Computed values

SiH₂I₂* → SiH₂I* + I* on Br-precovered, Si-terminated TaSi₂(101̄2) (7.9 Br/nm²), 1.53 nm² surface supercell / rev-vdW-DF2 (remark: this method missed its lab check on clean surfaces' barriers; the surface itself rearranges; an adsorbed state may be short-lived; it may split as it lands; the layer has a lower arrangement that the search missed; the layer rearranges into a higher form than its reference, and a lower one may exist; may include a further rebuilding of the surface; only an estimate, as no saddle converged) / activation energy from the adsorbed reactant: 2.51 eV
N adatom on bare W-terminated WC(0001), surface concentration 1.14E14 cm-2 / vdW-DF2 (remark: the same calculation in r2SCAN+rVV10 missed its lab check) / adsorption energy, negative when adsorption is favourable: -6.86 eV / adsorption energy referenced to half a gas-phase N₂ molecule: -1.74 eV
Si–O bond-breaking reaction in aqueous H₂F₃⁻ etching of strained SiO₂, modeled at Si(OH)₂-O in the ring cluster Si(OH)₂O(SiH₂O)₂, with 3 extra explicit water molecules and 1 M etchant, via an associative route / PBE0-D3(BJ)/SMD//B3LYP-D4 (remark: this method missed its lab check) / ΔG‡(25 °C, largest rise from reactants or any earlier minimum): 53.1 kJ mol⁻¹ / log10 of the per-bond transition state theory rate in s⁻¹ at 25 °C in 1 M etchant: 3.5
hydroxylated β-Ga₂O₃(010) surface (5.8 terminal OH nm⁻², 5.8 bridging OH nm⁻²), reaction O-H* + In(acac)3 → O-In(acac)2* + Hacac (first ligand exchange), surface cell area 1.37 nm² / rev-vdW-DF2//r²SCAN+rVV10 (remark: r2SCAN+rVV10 missed its lab check on barriers; crowded by its periodic images; the saddle may be that of another motion) / activation barrier relative to the adsorbed state: 0.55 eV / apparent activation energy (TS relative to the separated reactants): -0.94 eV / reverse barrier (from the adsorbed state): 0.79 eV